Computed values

| compound | symmetry | case | functional | small-strain Young's modulus [GPa] |
|---|---|---|---|---|
| orthorhombic zirconium dioxide (ZrO2) | Pca21 | polar orthorhombic, shortest axis b and longest a, tensile loading along [010] with the other five stress components relaxed | r2SCAN meta-GGA | 314 |